Calculated properties

## WC-type NbN (P-6m2), (20-21) surface
PBEsol results
E_surf: 2.99 J/m²